Relaxed structures from a DFT study of these cases:
- the Rh-N pair (Rh on Cu's site and interstitial N) in Cu (Fm-3m); 108-site supercell
- Rh on Cu's site in Cu (Fm-3m); 108-site supercell
- interstitial N in Cu (Fm-3m); 108-site supercell

They can include metastable forms, forms that only their symmetry keeps from distorting, and reference structures, such as a clean host or a free molecule. Many lattices were held, and may come from another functional. Learned potentials proposed many of the starting structures, and made any amorphous part.

A supercell with Rh in place of Cu and interstitial N (107 Cu, 1 N and 1 Rh atoms), relaxed in r2SCAN:
109
Lattice="0 0 10.7158 10.7158 0 0 0 10.7158 0" pbc="T T T"
Cu 1.786 0 1.784
Cu 5.218 0 1.797
N 7.144 0 1.821
Cu 9.07 0 1.797
Cu 0.029 1.81 1.789
Cu 3.543 1.81 1.789
Cu 7.144 1.926 1.797
Cu 1.786 3.583 1.792
Cu 5.334 3.601 1.789
Cu 8.954 3.601 1.789
Cu 0.011 5.358 1.792
Cu 3.561 5.358 1.792
Cu 7.144 5.358 1.784
Cu 1.786 7.133 1.792
Cu 5.334 7.114 1.789
Cu 8.954 7.114 1.789
Cu 7.144 8.79 1.797
Cu 0.029 8.906 1.789
Cu 3.543 8.906 1.789
Cu 0.024 0 3.593
Cu 3.547 0 3.593
Cu 1.786 1.799 3.588
Cu 5.331 1.813 3.602
Cu 8.957 1.813 3.602
Cu 0.009 3.581 3.581
Cu 3.563 3.581 3.581
Cu 7.144 3.596 3.593
Cu 1.786 5.358 3.581
Cu 5.345 5.358 3.588
Cu 8.943 5.358 3.588
Cu 0.009 7.135 3.581
Cu 3.563 7.135 3.581
Cu 7.144 7.119 3.593
Cu 1.786 8.917 3.588
Cu 5.331 8.903 3.602
Cu 8.957 8.903 3.602
Cu 7.144 0 3.729
Cu 1.786 0 5.359
Cu 5.333 0 5.388
Cu 8.955 0 5.388
Cu 0.008 1.795 5.368
Cu 3.563 1.795 5.368
Cu 7.144 1.811 5.388
Cu 1.786 3.58 5.362
Cu 5.349 3.58 5.368
Cu 8.938 3.58 5.368
Cu 0.008 5.358 5.362
Cu 3.564 5.358 5.362
Cu 7.144 5.358 5.359
Cu 1.786 7.136 5.362
Cu 5.349 7.135 5.368
Cu 8.938 7.135 5.368
Cu 0.008 8.921 5.368
Cu 3.563 8.921 5.368
Cu 7.144 8.905 5.388
Cu 0.025 0 7.136
Cu 3.547 0 7.136
Cu 1.786 1.797 7.136
Cu 5.341 1.803 7.143
Cu 8.947 1.803 7.143
Cu 0.009 3.581 7.139
Cu 3.563 3.581 7.139
Cu 7.144 3.596 7.136
Cu 1.786 5.358 7.139
Cu 5.347 5.358 7.136
Cu 8.941 5.358 7.136
Cu 0.009 7.134 7.139
Cu 3.563 7.134 7.139
Cu 7.144 7.119 7.136
Cu 1.786 8.919 7.136
Cu 5.341 8.912 7.143
Cu 8.947 8.912 7.143
Cu 7.144 0 7.155
Cu 1.786 0 8.919
Cu 5.306 0 8.879
Cu 8.982 0 8.879
Cu 0.024 1.8 8.913
Cu 3.548 1.8 8.913
Cu 7.144 1.838 8.879
Cu 1.786 3.583 8.92
Cu 5.344 3.596 8.913
Cu 8.944 3.596 8.913
Cu 0.011 5.358 8.92
Cu 3.561 5.358 8.92
Cu 7.144 5.358 8.919
Cu 1.786 7.133 8.92
Cu 5.344 7.12 8.913
Cu 8.944 7.12 8.913
Cu 0.024 8.916 8.913
Cu 3.548 8.916 8.913
Cu 7.144 8.878 8.879
Rh 7.144 0 10.603
Cu 0.021 0 10.696
Cu 3.55 0 10.696
Cu 1.786 1.8 10.705
Cu 5.306 1.838 10.68
Cu 8.982 1.838 10.68
Cu 0.016 3.588 10.709
Cu 3.556 3.588 10.709
Cu 7.144 3.593 10.696
Cu 1.786 5.358 10.712
Cu 5.344 5.358 10.705
Cu 8.944 5.358 10.705
Cu 0.016 7.128 10.709
Cu 3.556 7.128 10.709
Cu 7.144 7.122 10.696
Cu 1.786 8.916 10.705
Cu 5.306 8.878 10.68
Cu 8.982 8.878 10.68

A supercell with Rh in place of Cu and interstitial N (107 Cu, 1 N and 1 Rh atoms), relaxed in r2SCAN:
109
Lattice="0 0 10.7158 10.7158 0 0 0 10.7158 0" pbc="T T T"
Cu 1.807 0.02 1.788
Cu 5.312 0.017 1.811
Cu 8.967 0.144 1.823
Cu 0.034 1.824 1.791
Cu 3.564 1.8 1.789
Cu 7.127 1.831 1.811
Cu 1.797 3.578 1.788
Cu 5.344 3.58 1.789
Cu 8.936 3.582 1.792
Cu 0.022 5.337 1.79
Cu 3.566 5.347 1.788
Cu 7.124 5.337 1.788
Cu 8.934 7.023 1.79
Cu 1.807 7.122 1.79
Cu 5.32 7.11 1.791
Cu 0.121 8.926 1.79
Cu 3.562 8.924 1.792
Cu 7 8.892 1.823
N 8.909 8.95 1.765
Cu 0.032 0.028 3.604
Cu 3.564 0.014 3.592
Cu 7.117 0.026 3.6
Cu 1.797 1.8 3.582
Cu 5.343 1.801 3.585
Cu 8.935 1.824 3.605
Cu 0.017 3.576 3.589
Cu 3.57 3.574 3.58
Cu 7.13 3.58 3.592
Cu 1.796 5.348 3.582
Cu 5.343 5.347 3.582
Cu 8.934 5.337 3.594
Cu 0.028 7.116 3.6
Cu 3.568 7.127 3.589
Cu 7.116 7.112 3.604
Cu 1.807 8.926 3.594
Cu 5.32 8.925 3.605
Cu 8.934 8.926 3.693
Cu 1.795 0.007 5.367
Cu 5.347 0.009 5.369
Cu 8.932 0.02 5.379
Cu 0.01 1.8 5.369
Cu 3.569 1.797 5.365
Cu 7.135 1.797 5.369
Cu 1.794 3.574 5.365
Cu 5.346 3.575 5.365
Cu 8.932 3.578 5.369
Cu 0.01 5.348 5.368
Cu 7.137 5.349 5.367
Cu 3.57 5.35 5.365
Cu 1.796 7.134 5.368
Cu 5.343 7.133 5.369
Cu 8.934 7.122 5.379
Cu 0.022 8.926 5.379
Cu 3.566 8.927 5.369
Cu 7.124 8.928 5.379
Cu 0.02 0.014 7.136
Cu 3.566 0.007 7.138
Cu 7.132 0.012 7.145
Cu 1.793 1.797 7.141
Cu 5.345 1.799 7.135
Cu 8.933 1.8 7.136
Cu 0.008 3.574 7.142
Cu 3.569 3.575 7.141
Cu 7.136 3.578 7.138
Cu 8.932 5.347 7.138
Cu 1.794 5.35 7.142
Cu 5.346 5.351 7.141
Cu 0.017 7.127 7.139
Cu 3.57 7.136 7.142
Cu 7.13 7.124 7.136
Cu 1.797 8.927 7.138
Cu 5.344 8.927 7.136
Cu 8.936 8.924 7.134
Cu 1.797 0.009 8.918
Cu 5.327 0.006 8.899
Cu 8.955 0.017 8.884
Cu 0.013 1.801 8.915
Cu 3.563 1.799 8.917
Cu 7.138 1.817 8.899
Cu 1.793 3.575 8.918
Cu 5.345 3.581 8.917
Cu 8.933 3.58 8.916
Cu 0.01 5.347 8.915
Cu 7.135 5.347 8.918
Cu 3.569 5.351 8.918
Cu 1.797 7.133 8.915
Cu 5.343 7.131 8.915
Cu 8.935 7.11 8.892
Cu 0.034 8.925 8.892
Cu 3.564 8.927 8.916
Cu 7.127 8.905 8.884
Cu 8.967 8.892 10.571
Cu 0.028 0.026 10.689
Cu 3.573 0.012 10.704
Rh 7.124 0.02 10.696
Cu 1.797 1.797 10.707
Cu 5.327 1.817 10.71
Cu 8.955 1.831 10.699
Cu 0.02 3.58 10.702
Cu 3.566 3.578 10.708
Cu 7.132 3.571 10.704
Cu 1.795 5.349 10.709
Cu 5.347 5.347 10.707
Cu 8.932 5.337 10.696
Cu 0.032 7.112 10.688
Cu 3.564 7.124 10.702
Cu 7.117 7.116 10.689
Cu 1.807 8.928 10.696
Cu 5.312 8.905 10.699

A supercell with Rh in place of Cu and interstitial N (107 Cu, 1 N and 1 Rh atoms), relaxed in r2SCAN:
109
Lattice="0 0 10.7158 10.7158 0 0 0 10.7158 0" pbc="T T T"
Rh 7.183 0 0.022
Cu 10.688 0 0.023
Cu 1.757 1.81 0.027
Cu 5.363 1.832 0.026
Cu 8.954 1.827 0.013
Cu 3.566 3.599 0.021
Cu 7.153 3.584 0.006
Cu 10.713 3.591 0.007
Cu 1.776 5.358 0.014
Cu 5.368 5.358 0.013
Cu 8.932 5.358 0.006
Cu 3.566 7.117 0.021
Cu 7.153 7.132 0.006
Cu 10.713 7.125 0.007
Cu 1.757 8.906 0.027
Cu 5.363 8.884 0.026
Cu 8.954 8.889 0.013
Cu 3.573 0 0.129
Cu 1.763 0 1.813
Cu 5.359 0 1.829
Cu 8.963 0 1.83
Cu 3.564 1.809 1.815
Cu 7.158 1.818 1.818
Cu 10.714 1.8 1.803
Cu 1.78 3.585 1.8
Cu 5.361 3.589 1.8
Cu 8.937 3.589 1.799
Cu 3.57 5.358 1.798
Cu 7.152 5.358 1.795
Cu 10.715 5.358 1.8
Cu 1.78 7.131 1.8
Cu 5.361 7.127 1.8
Cu 8.937 7.127 1.799
Cu 3.564 8.907 1.815
Cu 7.158 8.898 1.818
Cu 10.714 8.916 1.803
Cu 0.002 0 3.586
Cu 3.567 0 3.579
Cu 7.156 0 3.569
Cu 1.775 1.802 3.577
Cu 5.368 1.805 3.574
Cu 8.938 1.8 3.582
Cu 0 3.583 3.577
Cu 3.571 3.583 3.575
Cu 7.152 3.588 3.578
Cu 1.784 5.358 3.576
Cu 5.359 5.358 3.576
Cu 8.936 5.358 3.577
Cu 0 7.133 3.577
Cu 3.571 7.133 3.575
Cu 7.152 7.128 3.578
Cu 1.775 8.914 3.577
Cu 5.368 8.911 3.574
Cu 8.938 8.916 3.582
Cu 1.772 0 5.338
Cu 5.381 0 5.329
Cu 8.927 0 5.344
Cu 3.572 1.808 5.334
Cu 7.153 1.796 5.346
Cu 5.362 3.585 5.347
Cu 3.571 5.358 5.35
Cu 5.362 7.131 5.347
Cu 3.572 8.908 5.334
Cu 7.153 8.92 5.346
Cu 10.71 1.798 5.35
Cu 1.783 3.583 5.35
Cu 8.932 3.584 5.351
Cu 7.15 5.358 5.352
Cu 10.714 5.358 5.352
Cu 1.783 7.133 5.35
Cu 8.932 7.131 5.351
Cu 10.71 8.918 5.35
Cu 3.581 0 7.015
Cu 7.168 0 7.121
Cu 10.689 0 7.107
Cu 1.761 1.813 7.114
Cu 5.379 1.815 7.111
Cu 8.931 1.806 7.121
Cu 3.571 3.597 7.123
Cu 7.151 3.587 7.132
Cu 10.709 3.585 7.133
Cu 1.776 5.358 7.129
Cu 5.366 5.358 7.128
Cu 8.932 5.358 7.134
Cu 3.571 7.119 7.123
Cu 7.151 7.129 7.132
Cu 10.709 7.13 7.133
Cu 1.761 8.903 7.114
Cu 5.379 8.9 7.111
Cu 8.931 8.91 7.121
Cu 1.631 0 8.919
N 3.538 0 8.93
Cu 5.454 0 8.907
Cu 8.96 0 8.902
Cu 7.165 1.822 8.91
Cu 10.694 1.817 8.923
Cu 3.559 1.916 8.927
Cu 1.764 3.601 8.927
Cu 5.372 3.6 8.926
Cu 8.93 3.591 8.924
Cu 3.569 5.358 8.928
Cu 7.15 5.358 8.927
Cu 10.707 5.358 8.925
Cu 1.764 7.115 8.927
Cu 5.372 7.116 8.926
Cu 8.93 7.125 8.924
Cu 3.559 8.8 8.927
Cu 7.165 8.894 8.91
Cu 10.694 8.898 8.923
